Calculated properties

Q: What does r2SCAN ΔSCF give for an O atom (of a hydroxyl; neighbours Ga at 1.91 Å (which has 4 O), Zn at 1.93 Å (3 O); H at 0.994 Å; 0.99 Å from the defect) at two interstitial H from a split H2 (charge 0; as one H on metal and a hydroxyl; the metals nearest to either H are Zn at 1.6 Å, Ga at 2.5 Å, Zn at 2.5 Å, Ga at 3.2 Å and In at 3.7 Å) in amorphous InGaZnO$_4$ with a low mass density of 4.75 g cm⁻³ (remark: a learned potential made the glass)?
A: The ΔE$_B$(O 1s) with respect to the pristine-film O average is 1.81 eV.

Task: estimate the DD-PBE0 on r2SCAN geometries result for an isolated Rh atom dissolved in sp²-bonded a-BN (net charge +1, Fermi energy at midgap, cell average over ground-state sites) (remark: not checked against measurements; the glass is a bond-switching model; the guest binds to a flaw of the glass in some cells; the glass settled further in some cells).
Answer: formation energy with μ_Rh set to the energy of an isolated Rh atom -3.34 eV

Q: What does harmonic transition-state theory on rev-vdW-DF2 give for the reaction Ta((CH3)3CN)(HN(CH3)2)(N(CH3)2)2(NH2)* → Ta((CH3)3CN)(N(CH3)2)2(NH2)* + HN(CH3)2* on N-terminated ε-TaN(10-11) (remark: this method missed its lab check on barriers; the barrier may be too low, as DFT didn't follow the whole path)?
A: The decadic logarithm of the forward rate coefficient in s⁻¹ at 200 °C is 12.6, the decadic logarithm of the forward rate coefficient in s⁻¹ at 300 °C is 12.6, the decadic logarithm of the forward rate coefficient in s⁻¹ at 400 °C is 12.6 and the log10 k$_b$ (s⁻¹ per site, unit coverages) at 300 °C is -7.5.

Q: What does r²SCAN give for a vanadium-for-silicon substitution in zinc-blende carborundum (net magnetization 1 μB (q = 0), 2 μB (q = -1)) (remark: one charge would lose its carrier to a band; such barriers missed their lab check, and real ones can be far lower)?
A: The E$_b$,n (classical, CC diagram, q = 0 before capture) is 0.14 eV, the Marcus-theory energy barrier to electron capture, initial charge 0 is 0.14 eV, the classical barrier to hole trapping by the defect in charge state -1, from configuration-coordinate curves is 2.01 eV and the hole capture barrier from Marcus theory (initial charge state -1) is 2.04 eV.

Q: What does ωB97M-V//ωB97X-D3(BJ) give for the gas-phase ion-pair formation e⁻ + GeF(hmds) → Ge(hmds)⁺ + F⁻ + e⁻ (hmds: bis(trimethylsilyl)amido) (remark: not checked against measurements)?
A: The reaction threshold energy from thermochemistry at 0 K is 7.87 eV.

Task: estimate the r2SCAN on HSE06 geometries result for Ca on Al's site next to interstitial Cu in α-Al2O3 (space group R-3c) (charge +1, spin 1/2, about C1 symmetry, nucleus: O with 4 Al at 1.89 to 2.09 Å and 1 Cu at 2.03 Å, 2.03 Å from the atom with the most spin).
Answer: ¹⁷O quadrupolar coupling constant C$_Q$ 2.37 MHz and net spin within the atom's Voronoi cell 0.033 electrons

Task: estimate the DD-r2SCAN result for the gallium–vacancy complex (Ga$_\text{Mg}$–v$_\text{O}$) in magnesium monoxide (MgO) (most stable geometry for each charge state) (remark: not checked against measurements).
Answer: (0/−1) level relative to the valence band maximum 7.44 eV, pressure coefficient of ε(0/-1) − E$_V$ 50 meV/GPa and ∂(E$_{CBM}$ − ε(0/-1))/∂P 14 meV/GPa

Q: What does HSE06 on r2SCAN geometries give for a Ga atom (bonded to 4 O; 2.78 Å from the defect) at an O vacancy holding two H (charge 0; as two H on metals; the missing O was bonded to 1 In, 1 Ga and 1 Zn; nearest metals Zn at 2.1 Å, Ga at 2.2 Å, In at 2.6 Å, Ga at 2.8 Å and Zn at 3.1 Å) in a-InGaZnO (In:Ga:Zn = 1:4:1) (remark: such values missed their lab check; a learned potential made the glass; the sign means little, as η is near 1)?
A: The ⁷¹Ga QCC (C_Q) is 13.3 MHz.

Q: What does DFT-LDA give for cation–anion codoped Pca2₁ ZrO$_2$ (Al on 6.25% of cation sites, Cl on 3.12% of anion sites) (zero external stress, one Zr$_{30}$Al$_2$O$_{62}$Cl$_2$ SQS supercell, one domain, index 1 for the long axis and 3 for the polar axis, pointing along P relative to fluorite) (remark: not checked against measurements)?
A: The elastic modulus C11 is 338 GPa, the elastic modulus C22 is 371 GPa, the elastic modulus C33 is 364 GPa, the elastic modulus C23 is 125 GPa, the elastic modulus C13 is 102 GPa and the elastic modulus C12 is 137 GPa.

Q: What does r2SCAN on HSE06 geometries give for the nitrogen–vacancy complex (N$_\text{O}$–v$_\text{Y}$) in bixbyite yttrium sesquioxide (charge -1, spin 1/2, on the Y site with 6 O at a mean 2.28 Å, about C1 symmetry, nucleus: Y with 6 O at 2.22 to 2.37 Å, 3.31 Å from the atom with the most spin) (remark: this charge is never the stable one)?
A: The net spin within the atom's Voronoi cell is 0.004 electrons.

Task: estimate the r²SCAN result for the magnesium–scandium complex (Mg$_\text{Ga}$–Sc$_\text{Ga}$) in gallium mononitride (GaN) (in the q = -1 charge state) (remark: such values missed their lab check, which had only other elements).
Answer: Ga 2p binding energy shift relative to defect-free bulk in the initial-state approximation (single atom 2.8 Å from the defect centre) -0.50 eV, initial-state Ga 2p ΔBE referenced to the defect-free host (1 atom, distance to defect center 4.0 Å, algebraic minimum over 2 nonequivalent sites at that distance) -0.47 eV, Ga 2p BE shift vs. defect-free bulk in the initial-state approximation (single atom 4.0 Å from the defect centre, higher-valued of 2 environments at this distance) -0.28 eV, Ga 2p ΔBE (initial state, defective minus perfect crystal, 2-atom average at 4.2 Å from the defect center) -0.46 eV and Ga 2p ΔBE (initial state, defective minus perfect crystal, 2-atom average at 4.6 Å from the defect center) -0.46 eV

Task: estimate the HSE result for oxygen vacancy near the HfSiO$_4$/Si(001) interface (2.7 Å into the amorphous HfSiO$_4$ film, measured from interface 1 (top (001) surface of Si in contact with HfSiO$_4$), mixed-coordination site (2 Hf, 1 Si)) (remark: one site in one model).
Answer: net spin magnetic moment in charge state +1 1 μ_B, smallest Hf-Hf interatomic distance across the vacant site (charge state +1) 3.38 Å and peak single-atom spin from Hirshfeld population analysis, on Hf, in the +1 charge state 0.43 μ_B

Q: What does r2SCAN+rVV10 give for TiO$_2$ (rutile, 8 f.u.) with Zn-for-Ti substitution (×1) and interstitial Zn (×1) (most stable configuration found, fully relaxed cell, P1 symmetry) (remark: not checked against measurements; functionals give different forms of the rutile cell)?
A: The average Ti bond length is 1.945 Å, the shortest Ti–ligand distance is 1.818 Å, the effective coordination number (ECN) of titanium is 5.5, the Δr$_{max}$(Ti) from the ideal site is 0.23 Å, the average Zn bond length is 2.000 Å and the shortest Zn–ligand distance is 1.899 Å.

Task: estimate the r2SCAN+rVV10 result for (Mg, Sb) co-doped anatase TiO$_2$ (4 Mg_Ti + 8 Sb_Ti in 12 f.u.) (lowest-energy arrangement identified, unstressed, Cm, a ≤ b in the ideal anatase setting) (remark: not checked against measurements; includes local shifts around the defects).
Answer: polarization P from ionic displacements and formal charges 2.4 μC/cm²

Q: What does rev-vdW-DF2 give for the reaction Pt(CH2CHCH2)2* → Pt(CH2CHCH2)* + CH2CHCH2* on Si-terminated PtSi(011) (axes b < a < c) precovered with 3.8 CH3 per nm² (1.58 nm² cell) (remark: this method missed its lab check on clean surfaces' barriers; the layer rearranges into a higher form than its reference, and a lower one may exist; only an estimate, as no saddle converged)?
A: The forward barrier E$_a$,fwd, referenced to the adsorbed reactant is 0.41 eV, the TS energy vs. gas-phase reactant is -1.89 eV and the ΔΔE_TS (covered − clean, each vs. gas phase) is 1.43 eV.

Q: What does r2SCAN+rVV10 give for adsorption of CO$_2$ on bare hexagonal La$_2$O$_3$(0001) (not dissociated, surface concentration 0.83E14 cm-2) (remark: a bond of the surface opens)?
A: The adsorption energy, negative when adsorption is favourable is -1.43 eV.

Q: What does HSE06 ΔSCF on r2SCAN+rVV10 geometries give for an F atom (in ClF2; bonded to Cl, and to Zn of the surface) of reacted ClF3 (split into ClF2 (on O and Zn) and F (on Zn)) on hydroxyl-covered wurtzite-type ZnO(0001) bearing 5.6 bridge-bonded OH groups per square nanometer (at a coverage of 0.92/nm²) (remark: its lab check passed, but had no case like this; the slab has an unscreened polarization field; the slab's own field lowers the top's lines by roughly 0.2 eV against the substrate's; other products may be lower; less sure, as electrons probably drifted into a level that the hole pulls down)?
A: The binding energy E$_b$ of the fluorine 1s level with respect to the vacuum level of the surface without adsorbates (calibrated to one measured line) is 687.40 eV.

Q: What does HSE06 ΔSCF on r2SCAN+rVV10 geometries give for an O atom (in CO; bonded to C) of reacted Mo(CO)6 (split into C5MoO5 (on Ge and Si) and CO (on Si)) on bare Si0.5Ge0.5(100), with buckled dimers (p(2×2)) (coverage 0.82 per nm²) (remark: its lab check passed, but had no case like this; one random arrangement of the alloy; other products may be lower; less sure, as electrons probably drifted into a level that the hole pulls down)?
A: The binding energy E$_b$ of the oxygen 1s level with respect to the vacuum level of the surface without adsorbates (calibrated to one measured line) is 538.46 eV.

Task: estimate the HSE06 on r2SCAN+rVV10 geometries result for a free-standing (011) film of 6 cation layers cut from polar orthorhombic (Pca21) ZrO2 (polar axis c, bare) (remark: not checked against measurements; it may have no barrier to the lower form; only metastable; the k-mesh can miss a band edge).
Answer: surface ionization energy at the positive end of the polarization 5.80 eV, ionisation potential at the negatively polarised face 6.97 eV, electron affinity (positive polarization face) 1.40 eV, electron affinity (negative polarization face) 2.57 eV and calculated band-gap energy (counting any surface states) 4.4 eV

Q: What does rev-vdW-DF2 give for CH3CH2O adsorbed on Mo(110) precovered with 1.8 CH2CHCHCH2 per nm² (1.12 nm² cell) (remark: this method missed its lab check on clean surfaces; the layer has a lower arrangement that the search missed)?
A: The E$_f$ [CH$_4$(g)/H$_2$O(g)/H$_2$(g) reference] is -0.06 eV and the adsorption energy difference from the bare surface (positive if weaker) is 0.10 eV.

Task: estimate the ωB97M-V//ωB97X-D3(BJ) result for the gas-phase dissociation VEt3(OH)⁻ → VEt3⁻ (rearranged) + OH (remark: not checked against measurements).
Answer: E$_{diss}$ at 0 K 4.86 eV

Task: estimate the RPBE//rev-vdW-DF2 result for *MoO(OH)Br$_2$ → *MoO$_2$Br$_2$ + *H on Mo$_5$Si$_3$(110) (Si-terminated) (remark: the barrier may be too low, as DFT didn't follow the whole path).
Answer: forward barrier E$_a$,fwd, referenced to the adsorbed reactant 1.35 eV

Q: What does r2SCAN+rVV10 give for the band of the symmetric N-H stretch of weakly hydrogen-bonded NH2 bonded to Si (2 modes per cell) at the reacting site after the step N-H* + Mo(NtBu)2(NMe2)2 → N-Mo(NtBu)2(NMe2)* + HNMe2 on β-phase Si$_3$N$_4$ (0001) surface with areal densities of 6.0 NH$_2$/nm² and 6.0 NH/nm² (lateral cell size 1.5 nm²) (remark: not checked against measurements; the product may have lower forms)?
A: The IR intensity per cell from the dynamic dipole normal to the surface is 24 km/mol.

Q: What does a mean-field microkinetic model on optB88-vdW//rev-vdW-DF2 (worse than guessing on published processes) give for thermal atomic layer deposition of iridium on Ir(100) from iridium acetylacetonate (Ir(acac)3) and H$_2$ (doses: 10 Pa for 2 s then 100 Pa for 10 s, with 5 s purges, acac: acetylacetonate) (remark: this model missed its lab check; the model has no sink for the precursor's carbon, so any that stays limits growth; no sign that the precursor is stable; saturation is unsure, as dense layers rebuild the surface)?
A: The upper temperature limit of the ALD window (scanned from 50 to 400 °C) is 400 °C.

Task: estimate the PBEsol on HSE06 geometries result for interstitial H next to interstitial H in alpha-quartz GeO2 (space group P3121) (charge +1, spin 1/2, about C1 symmetry, nucleus: O with 2 Ge at 1.73 to 1.74 Å, 1.74 Å from the atom with the most spin) (remark: this charge is never the stable one).
Answer: isotropic hyperfine interaction with the oxygen-17 nucleus -115 MHz, ¹⁷O dipolar hyperfine coupling T (A∥ = a$_{iso}$ + 2T) -6.93 MHz, ¹⁷O quadrupolar coupling constant C$_Q$ -8.21 MHz and net spin within the atom's Voronoi cell 0.052 electrons

Q: What does transition-state theory on r2SCAN+rVV10 give for one NO molecule in amorphous SiO$_2$ containing one OH for every six silicon atoms (simulated as Si$_{36}$O$_{75}$H$_6$) (at one cell's bottleneck, in a ring of 6 Si and 6 O atoms, centred 1.96 Å from the nearest atom of the undisturbed glass, closest contact N to O 2.40 Å) (remark: not checked against measurements; the glass is a bond-switching model; the search can miss sites where the gas takes an electron or reacts; uncertain by an order of magnitude or more; a real film may be far more permeable)?
A: The log₁₀ gas permeability in mol·m/(m²·s·Pa), that cell, dilute limit, 25 °C is -33.7, the log₁₀ gas permeability in mol·m/(m²·s·Pa), that cell, dilute limit, 200 °C is -27.1 and the log₁₀ gas permeability in mol·m/(m²·s·Pa), that cell, dilute limit, 400 °C is -23.8.

Q: What does HSE06 on r2SCAN+rVV10 geometries give for Sn-doped polar orthorhombic ZrO$_2$ (Pca2₁) with Sn on 6.25% of cation sites ((001)-oriented film at -2% epitaxial strain, biaxial, one Zr$_{30}$Sn$_2$O$_{64}$ special quasirandom structure, uniform switching through the t-phase)?
A: The calculated band-gap energy (at the transition state) is 5.5 eV.

Q: What does HSE06 ΔSCF on r2SCAN+rVV10 geometries give for a P atom (bonded to 3 H, and to Hf of the surface) of intact adsorbed PH3 on fluorinated monoclinic HfO$_2$($\bar{1}$11) with a surface F density of 18.3 × 10¹⁴ cm⁻² (at a coverage of 0.76/nm²) (remark: not checked against measurements; the surface is metastable, as it has a lower form; a bond of the surface opens)?
A: The P 2p3/2 CLS relative to P coordinated to 3 H in an isolated PH$_3$ molecule is 0.51 eV.

Q: What does r²SCAN give for tetragonal (P42/nmc) Hf0.75Zr0.25O2 with Sc on 12.5% of the cation sites and compensating vacancies on 3.12% of the O sites (stress-free, one quasi-random Hf21Zr7Sc4O62 cell) (remark: not checked against measurements)?
A: The shortest pseudocubic lattice parameter is 5.075 Å, the intermediate edge length of the pseudocubic cell is 5.078 Å and the longest cell edge in the pseudocubic setting is 5.152 Å.

Q: What does GGA-PBEsol give for a single Au adatom on bare InAs(110) (remark: the same calculation in r2SCAN+rVV10 missed its lab check on barriers; the search for paths was incomplete; the adatom is metastable, as it's lower once it enters or rearranges the surface; the saddle lies beneath the surface)?
A: The hopping diffusion barrier E$_{hop}$ along the next-easiest direction after the easiest is 0.663 eV.

Task: estimate the LAK on r2SCAN geometries result for InAlP2 (P-4m2) with Ge on 3.12% of the Al sites (3.4×10²⁰ cm⁻³) (ordered alloy, periodic array of neutral dopants, at the undoped r2SCAN lattice, no spin-orbit coupling) (remark: not checked against measurements).
Answer: calculated mean energy of the minority-spin in-gap impurity band above the valence band maximum 2.23 eV, calculated minority-spin in-gap impurity band minimum (energy above the VBM) 2.01 eV, calculated highest energy of the dopant-induced gap band in the minority spin channel with respect to the VBM 2.30 eV, occupied fraction of the minority-spin impurity band in the gap 1 %, degree of localisation on Ge of the minority-spin impurity band in the gap 28 % and contribution from the neighbours of Ge to the impurity band in the band gap (minority spin) 40 %

Q: What does HSE give for C on O's site next to Ga on Hf's site in HfZrO4 (space group Pc) (an ordered alloy, in its lowest form at each charge) (remark: not checked against measurements)?
A: The lowest eigenvalue of the elastic dipole tensor in charge state +1, with the Fermi level at the VBM (positive for lattice expansion) is -2.2 eV, the second-largest principal value of the elastic dipole tensor P$_{ij}$ at q = +1 with the Fermi level at the valence band edge (positive sign for expansion) is 5.4 eV and the maximum eigenvalue of the elastic dipole tensor P$_{ij}$ for q = +1 and E$_F$ = E$_{VBM}$ (positive = expansive) is 10.7 eV.